DFT results

Within r2SCAN+rVV10, the reaction Hf(NMe2)4 → C8H23HfN4* + H* (by C-H scission; Hf(NMe2)4 = tetrakis(dimethylamido)hafnium) at a full inhibitor layer of butanal (bound by butanal → C4H7O* + ½ H2; 3.8 per nm²) on Ru (0001), bare (A = 1.57 nm² per cell) (remark: not checked against measurements; a product has no bond to the surface, and might desorb) is found to have a reaction energy (from the separated reactants to the adsorbed products) of 0.03 eV.

the reaction Al(CH3)Cl2* → AlCl2* + CH3* on Al-terminated θ-CuAl2(001) was studied in RPBE//rev-vdW-DF2 (remark: this method puts whole depositions too far uphill), where its reaction energy (each species adsorbed separately) equals 0.14 eV.

the reaction Mo(cyclo[C(CHCH3)CHCHCHCHCH])(PhEt)* → Mo(PhEt)* + cyclo[C(CHCH3)CHCHCHCHCH]* on Mo(110) (PhEt: ethylbenzene) was studied in RPBE//rev-vdW-DF2 (remark: this method puts whole depositions too far uphill), where its reaction energy (each species adsorbed separately) equals -0.69 eV.

The reaction RuO4 → RuO3* + O* on bare tetragonal W2N(001), of the β-Mo2N type (A = 1.46 nm² per cell) was studied in rev-vdW-DF2//r2SCAN+rVV10 (remark: not checked against measurements; a structure isn't fully relaxed; its electronic state is in doubt; other bonds change too; the product is barely a minimum; the slab has a lower form), where its reaction energy (from the separated reactants to the adsorbed products) equals -9.09 eV.

the reaction CH3C(O)CC(CH)O* → CH2C(O)CC(CH)O* + H* on Ir(211) was studied in rev-vdW-DF2 (remark: not checked against measurements), where its reaction energy (each species adsorbed separately) equals -0.44 eV.

Within rev-vdW-DF2//r2SCAN+rVV10, the reaction Ru(chd)(CO)3 → Ru(chd)(CO)2* + CO (Ru(chd)(CO)3 = tricarbonyl(1,3-cyclohexadiene)ruthenium) at a full inhibitor layer of acetic acid (bound by AcOH + OH* → C2H3O2* + H2O; 0.7 per nm²) on SiOCH, modeled as methylated amorphous SiO₂ with 2.8 Si-CH₃ and 1.4 OH per nm² (A = 1.45 nm² per cell) (remark: not checked against measurements; one patch of a glass that a learned potential made; the slab may have a lower form) is found to have a reaction energy (from the separated reactants to the adsorbed products) of 0.83 eV and a reaction energy (from the separated reactants to the separated products) of 1.04 eV.

The reaction Ru(dmbd)(CO)2* + H2 → RuH(CO)2(dmbd·H)* (and then RuC8H12O2 leaves to the gas) on TiO₂ (amorphous, 4.1 OH/nm²) with the adsorbate from Ru(dmbd)(CO)₃ → Ru(dmbd)(CO)₂* + CO (A = 1.46 nm² per cell) was studied in HSE06-D3(BJ)//r2SCAN+rVV10 (remark: not checked against measurements; one patch of a glass that a learned potential made), where its reaction energy (from the separated reactants to the adsorbed products) equals -0.61 eV, its reaction energy (from the separated reactants to the separated products) equals 0.45 eV and its desorption energy of the gaseous product equals 1.05 eV.

The reaction C6H11O* + H2 → C6H12O + H* at a full inhibitor layer of 3-hexyne (bound by hexyne + H* → C6H11*; 2.5 per nm²) on amorphous HfO₂ with 6.7 OH/nm² (A = 1.19 nm² per cell) was studied in HSE06-D3(BJ)//r2SCAN+rVV10 (remark: r2SCAN+rVV10 missed its lab check on layers' densities and losses; one patch of a glass that a learned potential made; the reference surface relaxed to a lower form), where its reaction energy (from the separated reactants to the adsorbed products) equals 1.01 eV, its reaction energy (from the separated reactants to the separated products) equals 2.26 eV and its desorption energy of the gaseous product equals 1.25 eV.

the reaction AlFI* → AlF* + I* on Al/Ir-terminated IrAl(110) was studied in rev-vdW-DF2 (remark: this method puts whole depositions too far uphill), where its reaction energy (each species adsorbed separately) equals -0.49 eV.

the reaction CH3N(CH)CH3* → CH3N(C)CH3* + H* on Rh(111) was studied in optB88-vdW//rev-vdW-DF2 (remark: not checked against measurements), where its reaction energy (each species adsorbed separately) equals -0.50 eV.

The reaction C6H5S* + H* → PhSH at a full inhibitor layer of benzenethiol (bound by PhSH + OH* → C6H5S* + H2O; 2.7 per nm²) on amorphous Al₂O₃ with 7.2 OH/nm² (A = 1.11 nm² per cell) was studied in rev-vdW-DF2//r2SCAN+rVV10 (remark: r2SCAN+rVV10 missed its lab check on layers' densities and losses; one patch of a glass that a learned potential made; other bonds change too; the reference surface relaxed to a lower form; the slab has a lower form), where its reaction energy (to the separated products) equals 0.52 eV and its desorption energy of the gaseous product equals 0.69 eV.

the formation of SiCl₃* and H* from SiHCl₃* on the Co/Si-terminated CoSi(100) slab with O preadsorbed at an areal density of 7.7 nm⁻² (in-plane cell area 1.17 nm²) was studied in optB88-vdW//rev-vdW-DF2 (remark: not checked against measurements; the surface itself rearranges; the layer rearranges into a lower form than its reference; an adsorbed state may be short-lived; it may split as it lands; the layer has a lower arrangement that the search missed), where its reaction energy (each species adsorbed separately) equals -1.09 eV.

The reaction Si (second layer) + Ge (top layer) → Si (top layer) + Ge (second layer) (direct exchange between the top two layers; the two bonded atoms swap places directly, with no adatom or vacancy to help) on clean Ge(001)-2×1 (2.56 nm² cell) was studied in RPBE//r2SCAN+rVV10 (remark: not checked against measurements), where its reaction energy equals 0.35 eV and its reaction energy (to the product, at the best site found) equals 0.21 eV.

the elementary step Ir(CH₂CHCH₂)* → Ir(CH₂CCH₂)* + H* on the Si-terminated (011) surface of IrSi (axes b < a < c) was studied in r2SCAN+rVV10//rev-vdW-DF2 (remark: this method puts whole depositions too far uphill), where its reaction energy (each species adsorbed separately) equals 0.65 eV.

Within r2SCAN+rVV10//rev-vdW-DF2, scission of surface-bound CHC into surface-bound CH and a carbon adatom on the Si termination of Mo₅Si₃(110) (remark: not checked against measurements) is found to have a reaction energy (each species adsorbed separately) of 0.24 eV.

the reaction Sc(MeCp)2* + H* → Sc(MeCp)* + MeCpH* on Al/Sc-terminated Al3Sc(111) (MeCpH: 1-methylcyclopentadiene) was studied in r2SCAN+rVV10//rev-vdW-DF2 (remark: this method puts whole depositions too far uphill), where its reaction energy (each species adsorbed separately) equals 0.68 eV.